* Rb6TeO6 [R-3]: r2SCAN theoretical band gap 1.88 eV
* beta-CuNa₂O₇P₂: r2SCAN+U abs(C_Q) for Cu 55.6 MHz, max. NQR freq. (Cu) 27.9 MHz, principal component of the electric field gradient at the phosphorus site 5.25 ×10²¹ V/m², electric field gradient asymmetry η at the phosphorus nucleus 0.61
* Rb2Cu(H2P2O7)2·2H2O [P-1]: r2SCAN energy offset ΔE to the next same-spin valence band 0.75 eV, ΔE to VB top of opposite spin 0.68 eV
* Hg2IrBr8 [C2/m]: r2SCAN+rVV10 average Bader charge of Hg 0.73 e, average Bader charge of Ir 0.82 e, average Bader charge of Br -0.29 e